Computed values

| crystal | symmetry | case | method | result |
|---|---|---|---|---|
| Rb₄HfS₄ | No. 121 | at 4 GPa | GGA-PBEsol | volume 32 Å³ per atom |
| β-O | R-3m | -2% biaxial strain in the (0001) plane | DFT-LDA | electron effective mass 2.43 electron masses |
| CrIr₂ | No. 8 | - | GGA-PBEsol | density of states within about 0.2 eV of the Fermi level 0.812 states/eV per atom |
| MgScIr₄ | No. 216 | - | OFR2 | density of states within about 0.2 eV of the Fermi level 0.873 states/eV per atom |